First-principles data

When the reaction In(CH3)3(g) → In(CH3)2* + CH3* (dissociative adsorption; In(CH3)2 goes to the N atom and CH3 to the Al atom) at two bonded surface atoms (bare Al and bare N) on clean AlN (112̄0) (1.07 nm² cell) is calculated with r2SCAN+rVV10 (remark: the saddle covers only part of the step), the d(In–N) at the TS (bond formed) is 2.20 angstrom, the d(C–Al) at the TS (bond formed) is 2.59 angstrom, the TS bond length of the In–C bond that is cleaved is 2.23 angstrom and the ν_i(TS), lower bound is 49 cm^-1.